formula  space group  system  theory  electron effective mass [m_e]
HfGeO4 (hafnium germanate)  Pmmm  pressurized to 5 GPa  DFT-PBEsol  0.30
GeBi3SbTe7  P3m1  -  DFT (LDA)  0.11